dissociation of adsorbed AlH2Cl into adsorbed AlH2 and Cl on Ru(0001)
functional: optB88-vdW//rev-vdW-DF2
remark: the same calculation in rev-vdW-DF2 missed its lab check; the saddle is mainly another motion than the bond's breaking
energy barrier for the surface reaction from the adsorbed initial state: 0.66 eV
transition-state level on the energy profile, with the gas-phase reactant as zero: -2.78 eV